DFT results

We ran LAK on AlLuLa2O6 (C2/m) (-3.6% uniaxial strain along [010]) and found that its energy relative to the unstrained cell is 12.75 meV/atom and its uniaxial stress, positive in tension is -8.520 GPa.
When cubic caesium hexafluoroaluminate (+2% uniaxial strain along [111]) is calculated with r²SCAN, the energy relative to the unstrained cell is 0.332 meV/atom and the uniaxial stress, positive in tension is 0.222 GPa.
We ran r²SCAN on ordered Ti0.5Hf0.5O2 (F-43m) (+1% biaxial strain in the (001) plane, other dimensions held) and found that its energy relative to the unstrained cell is 3.218 meV/atom and its mean in-plane stress, positive in tension is 1.878 GPa.
When FeSi-type cobalt monosilicide (-4.5% biaxial strain in the (001) plane, other dimensions held) is calculated with GFN1-xTB (tight binding), the energy relative to the unstrained cell is 79.18 meV/atom and the mean in-plane stress, positive in tension is -28.24 GPa.
We ran PET-OMat-S (machine-learned potential) on trichromium silicide (Pm-3n) (+4.5% shear strain between [110] and [001]) and found that its energy relative to the unstrained cell is 10.52 meV/atom and its shear stress is 6.510 GPa.
We ran MACE-MPA-0 (machine-learned potential) on AgCo3Nb2 (R-3m) (-1.5% uniaxial strain along [1-100], other dimensions held) and found that its energy relative to the unstrained cell is 3.292 meV/atom and its uniaxial stress, positive in tension is -5.125 GPa.
When In4CdAs4S (R3m) (+1% biaxial strain in the (10-10) plane) is calculated with LDA, the energy relative to the unstrained cell is 1.663 meV/atom and the mean in-plane stress, positive in tension is 1.005 GPa.
When Zn3Mg3SSe5 (Cm) (+1.5% biaxial strain in the (001) plane) is calculated with PET-OMAD-S (machine-learned potential), the energy relative to the unstrained cell is 3.268 meV/atom and the mean in-plane stress, positive in tension is 1.437 GPa.
We ran EAM (force field) on CoNiCu (P3m1) (+0.75% biaxial strain in the (10-10) plane) and found that its energy relative to the unstrained cell is 1.008 meV/atom and its mean in-plane stress, positive in tension is 1.893 GPa.
When GeSi2O6 (C222) (-0.5% uniaxial strain along [001]) is calculated with r²SCAN, the energy relative to the unstrained cell is 0.090 meV/atom and the uniaxial stress, positive in tension is -0.400 GPa.
We ran Stillinger-Weber (force field) on CdZnSe2 (Cm) (-1.6% biaxial strain in the (001) plane) and found that its energy relative to the unstrained cell is 4.668 meV/atom and its mean in-plane stress, positive in tension is -1.877 GPa.
We ran WC on NiAs-type SnPt (P6_3/mmc) (+1% uniaxial strain along [11-20]) (remark: doubtful: it includes the strain energy of another functional's geometry) and found that its energy relative to the unstrained cell is 1.329 meV/atom.
When ordered Mg0.375Cd0.5Hg0.125Se (Pm) (-1% biaxial strain in the (010) plane) is calculated with SevenNet-0 (machine-learned potential), the energy relative to the unstrained cell is 1.103 meV/atom and the mean in-plane stress, positive in tension is -0.603 GPa.
We ran PET-OMat-S (machine-learned potential) on delta-MoN (P63mc) (+2% biaxial strain in the (0001) plane, other dimensions held) and found that its energy relative to the unstrained cell is 15.73 meV/atom and its mean in-plane stress, positive in tension is 11.90 GPa.
We ran PET-OMat-S (machine-learned potential) on Pt3Fe3TaSc (P-4m2) (+2% biaxial strain in the (001) plane) and found that its energy relative to the unstrained cell is 6.701 meV/atom and its mean in-plane stress, positive in tension is 3.334 GPa.
When Mg5Zn2O7 (C2/m) (-1.5% biaxial strain in the (100) plane) is calculated with MACE-MPA-0+D3(BJ) (machine-learned potential), the energy relative to the unstrained cell is 4.816 meV/atom and the mean in-plane stress, positive in tension is -5.526 GPa.
We ran PBEsol on AlGa2As2Sb (P3m1) (+1.5% uniaxial strain along [11-20]) and found that its energy relative to the unstrained cell is 1.470 meV/atom and its uniaxial stress, positive in tension is 1.337 GPa.
When a sheet of ZrSnSe4 (+2% uniaxial strain in its plane, at right angles to a shortest lattice vector, other dimensions held) is calculated with PET-OMat-S (machine-learned potential), the energy relative to the unstrained cell is 2.492 meV/atom and the uniaxial stress, positive in tension is 0.919 N/m.
When spinel cadmium gallium oxide (-2% uniaxial strain along [110]) is calculated with PBE, the energy relative to the unstrained cell is 2.599 meV/atom and the uniaxial stress, positive in tension is -3.010 GPa.
When zinc-blende AlAs (F-43m) (-4.5% biaxial strain in the (001) plane, other dimensions held) is calculated with PBEsol, the energy relative to the unstrained cell is 52.03 meV/atom and the mean in-plane stress, positive in tension is -8.854 GPa.
We ran WC on NiPtGeSi (P2_1) (+3% biaxial strain in the (100) plane, other dimensions held) (remark: doubtful: it includes the strain energy of another functional's geometry) and found that its energy relative to the unstrained cell is 16.43 meV/atom.
We ran PBE on In4N3Cl3 (Cm) (+1% biaxial strain in the (001) plane) (remark: doubtful: the cell may not be fully relaxed) and found that its energy relative to the unstrained cell is 1.118 meV/atom and its mean in-plane stress, positive in tension is 0.467 GPa.
We ran PBEsol on AlBN2 (Cm) (+1.6% biaxial strain in the (100) plane, other dimensions held) and found that its energy relative to the unstrained cell is 9.872 meV/atom and its mean in-plane stress, positive in tension is 10.92 GPa.
We ran SevenNet-0 (machine-learned potential) on Al3Ir2Mn3 (P-6m2) (+1% uniaxial strain along [0001]) and found that its energy relative to the unstrained cell is 0.920 meV/atom and its uniaxial stress, positive in tension is 1.893 GPa.
We ran PET-OMAD-S (machine-learned potential) on ordered Ti5Ge2.5Si0.5 (Amm2) (+1% biaxial strain in the (100) plane) and found that its energy relative to the unstrained cell is 3.144 meV/atom and its mean in-plane stress, positive in tension is 3.210 GPa.
We ran r²SCAN on indium metal (I-43d) (-1% biaxial strain in the (001) plane) and found that its energy relative to the unstrained cell is 1.357 meV/atom and its mean in-plane stress, positive in tension is -0.561 GPa.
We ran PET-OMat-S (machine-learned potential) on smithsonite (zinc(II) carbonate) (R-3c) (-2% biaxial strain in the (10-10) plane) and found that its energy relative to the unstrained cell is 5.196 meV/atom and its mean in-plane stress, positive in tension is -4.244 GPa.
We ran PBE+D3(BJ) on Zr2Cd2P3Cl3 (C2/m) (+3% uniaxial strain along [001], other dimensions held) and found that its energy relative to the unstrained cell is 5.884 meV/atom and its uniaxial stress, positive in tension is 2.750 GPa.
We ran MACE-MPA-0 (machine-learned potential) on ordered Mg0.25Zn0.75S0.25Se0.75 (Pm) (-1% biaxial strain in the (001) plane) and found that its energy relative to the unstrained cell is 0.980 meV/atom and its mean in-plane stress, positive in tension is -0.668 GPa.
When PdNi3Mn4 (Im-3m) (+3% biaxial strain in the (111) plane) is calculated with SevenNet-0 (machine-learned potential), the energy relative to the unstrained cell is 17.51 meV/atom and the mean in-plane stress, positive in tension is 6.872 GPa.
When Sn6SSe3Te2 (C2/m) (-2.4% biaxial strain in the (001) plane) is calculated with PET-OMat-S (machine-learned potential), the energy relative to the unstrained cell is 6.299 meV/atom and the mean in-plane stress, positive in tension is -1.472 GPa.
We ran rigid-ion Morse (force field) on ordered Mg0.5Zn0.5GeO3 (R3) (-0.8% uniaxial strain along [11-20]) and found that its energy relative to the unstrained cell is 0.586 meV/atom and its uniaxial stress, positive in tension is -2.409 GPa.